{"formula": "BeHSbSr", "sg": "P3m1, #156", "xc": "r²SCAN+rVV10", "average electron effective mass [m₀]": 0.47}
{"formula": "Mg4Ga2AsPN8", "sg": "Pm", "xc": "PBEsol", "average electron effective mass [m₀]": 0.27}
{"formula": "CdPb4STe4", "sg": "R-3m, #166", "xc": "r2SCAN", "average electron effective mass [m₀]": 0.19}
{"formula": "Rb2KCu3Cl6", "sg": "C2/m", "xc": "PBEsol", "average electron effective mass [m₀]": 0.62}
{"formula": "cadmium tin oxide CdSnO3", "sg": "R3c, #161", "xc": "r²SCAN+D3(BJ)", "average electron effective mass [m₀]": 0.19}
{"formula": "tin cadmium telluride SnCd3Te4", "sg": "I-42m, #121", "xc": "r2SCAN", "remark": "doubtful", "average electron effective mass [m₀]": 0.27}
{"formula": "cesium nitride CsN3", "sg": "R-3m, #166", "xc": "r2SCAN", "average electron effective mass [m₀]": 0.82}
{"formula": "KAgSiF6", "sg": "P312", "xc": "r2SCAN", "average electron effective mass [m₀]": 0.70}
{"formula": "Rb2AgTlI4", "sg": "P2/m", "xc": "r2SCAN", "average electron effective mass [m₀]": 0.45}
{"formula": "Cd3SSe4Zn2", "sg": "R3m, #160", "xc": "r2SCAN", "average electron effective mass [m₀]": 0.11}
{"formula": "AsK2Mg2P", "sg": "P4mm, #99", "xc": "LAK", "average electron effective mass [m₀]": 0.22}
{"formula": "hafnium titanium rhodium phosphide Hf3TiRh4P4", "sg": "P-43m, #215", "xc": "EV93", "average electron effective mass [m₀]": 0.55}